First-principles data

compound; symmetry; functional; result
Na2Ag2ThSe4; C2/m; r2SCAN+rVV10; average volume per atom 24.7 Å³ per atom
VCr2C2; Cmcm; r2SCAN meta-GGA; mass density 6.18 g/cc
BiNa2NpSe4; P2/m; r2SCAN+rVV10; "per-atom electron population of the occupied Se(4p) states 4.8; selenium 4p band centre (filled states only, valence band top at zero) -2.87 eV"
Cl3CuFK2; Amm2; r2SCAN+rVV10; magnetic moment 0.00 μ_B/atom